{"compound": "RhSi on Si(001), with segregated Ag", "method": "r2SCAN with HSE06 band edges", "remark": "this method failed its lab check", "electron barrier height [eV]": 0.69, "hole barrier height [eV]": 0.43}
{"compound": "tetragonal AlGaAs2 (001) [zincblende (100)] with a tetragonal ZrAl3 (001) overlayer", "method": "r2SCAN+rVV10 with HSE06 band edges", "remark": "this method failed a lab check: a barrier's change between two metals on one substrate", "electron barrier height [eV]": 1.32, "hole barrier height [eV]": 0.43}
{"compound": "Sr(001) on C(110) (diamond structure)", "method": "r2SCAN+rVV10 with HSE06 band edges", "electron barrier height [eV]": 3.91}
{"compound": "interface between CrSi and β-Ga2O3 (001)", "method": "r2SCAN with HSE06 band edges", "remark": "this method failed its lab check", "electron barrier height [eV]": 0.61, "hole barrier height [eV]": 3.57}
{"compound": "tetragonal Ca2ZnN2 (001) with an orthorhombic TiGe2 (001) overlayer", "method": "r2SCAN+rVV10 with HSE06 band edges", "remark": "this method failed a lab check: a barrier's change between two metals on one substrate", "electron barrier height [eV]": 0.51, "hole barrier height [eV]": 1.09}
{"compound": "ML MoS2 on an Ir (111) electrode", "method": "r2SCAN+rVV10 with HSE06 band edges", "remark": "this method failed a lab check: a barrier's change between two contacts, against spectra", "electron barrier height [eV]": 0.741, "hole barrier height [eV]": 1.337}
{"compound": "interface between HfGe2 and β-Ga2O3 (100)", "method": "r2SCAN with HSE06 band edges", "remark": "this method failed its lab check", "electron barrier height [eV]": 0.14, "hole barrier height [eV]": 4.05}
{"compound": "tetragonal Ag4SiO4 (101) with a hexagonal WC (10-11) overlayer", "method": "r2SCAN+rVV10 with HSE06 band edges", "remark": "this method failed a lab check: a barrier's change between two metals on one substrate", "electron barrier height [eV]": 0.44, "hole barrier height [eV]": 1.35}